- Pt2LaNaO6 [No. 11]: HSE06 HSE06 birefringence at 193 nm 0.596, real part of the complex refractive index at 193 nm from HSE06 bands 2.18
- SmK3I6 [No. 14]: HSE06 HSE06 birefringence at 193 nm 0.110, real part of the complex refractive index at 193 nm from HSE06 bands 2.30
- BiCaF6 [No. 148]: HSE06 HSE06 birefringence at 193 nm 0.076, real part of the complex refractive index at 193 nm from HSE06 bands 2.01
- YLuO3 [No. 194]: HSE06 HSE06 birefringence at 193 nm 0.107, real part of the complex refractive index at 193 nm from HSE06 bands 2.29
- Zn3Ca2Ba2As3F5 [No. 129]: HSE06 HSE06 birefringence at 193 nm 0.085, real part of the complex refractive index at 193 nm from HSE06 bands 1.22
- PdMgO3 [No. 12]: HSE06 HSE06 birefringence at 193 nm 0.528, real part of the complex refractive index at 193 nm from HSE06 bands 1.16
- MnSeO4 [No. 63]: HSE06 HSE06 birefringence at 193 nm 0.174, real part of the complex refractive index at 193 nm from HSE06 bands 2.00